{"formula": "orthorhombic MgSe₃Zn₂", "sg": "Cmc2₁, #36", "xc": "DFT (r2SCAN)", "net magnetic moment μ [μ_B/atom]": 0.00}
{"formula": "monoclinic BS₃Tl₃", "sg": "P2₁/m, #11", "xc": "DFT (r2SCAN)", "net magnetic moment μ [μ_B/atom]": 0.00}
{"formula": "rhombohedral Mg₂Ni₃P", "sg": "R3̄m, #166", "xc": "DFT (r2SCAN)", "net magnetic moment μ [μ_B/atom]": 0.00}
{"formula": "Sc4Ru3Ga", "sg": "R-3m", "xc": "r2SCAN+rVV10", "net magnetic moment μ [μ_B/atom]": 0.00}